First-principles data

Formula, Theory, Result
tetragonal ZrO₂(101) with a PdTe(0001) overlayer, r2SCAN+rVV10, shortest interfacial contact distance 2.16 Å; interface dipole potential 0.212 eV
ScAuSn(110) with a cubic TaN(100) overlayer, r2SCAN+rVV10, shortest interfacial contact distance 2.29 Å; interface dipole potential -1.38 eV
Sb₂Te₃(0001) with a TaC(100) overlayer, r2SCAN+rVV10, shortest interfacial contact distance 3.09 Å; interface dipole potential -0.652 eV
In₄Se₃(010) with a hexagonal NbN(101̄0) overlayer, r2SCAN+rVV10, shortest interfacial contact distance 2.61 Å; interface dipole potential 0.526 eV
Fm-3m NdS(100) on F-43m ZnTe(100), r2SCAN+rVV10, shortest interfacial contact distance 2.70 Å; interface dipole potential -1.56 eV
CaIn₂P₂(0001) with a Zr₂Se(100) overlayer, r2SCAN+rVV10, shortest interfacial contact distance 2.67 Å; interface dipole potential -0.456 eV
Sc₄C₃(110) with a LuMg(110) overlayer, r2SCAN+rVV10, shortest interfacial contact distance 2.26 Å
Zn₃Mo₂O₉(001) with a MoB₂(101̄1) overlayer, r2SCAN+rVV10, shortest interfacial contact distance 1.48 Å
Ca₂SnO₄(101) with a CrB(111) overlayer, r2SCAN+rVV10, shortest interfacial contact distance 1.40 Å; interface dipole potential 2.72 eV
rhombohedral MoS₂(0001) with an Au(111) overlayer, r2SCAN+rVV10, shortest interfacial contact distance 2.88 Å; interface dipole potential 0.473 eV
Ba₃GeO(010) with a Co₂Si(001) overlayer, r2SCAN+rVV10, shortest interfacial contact distance 1.70 Å; interface dipole potential 2.72 eV
GdAlO₃(001) with a Nb₃Te₄(101̄0) overlayer, r2SCAN+rVV10, shortest interfacial contact distance 1.97 Å; interface dipole potential -0.140 eV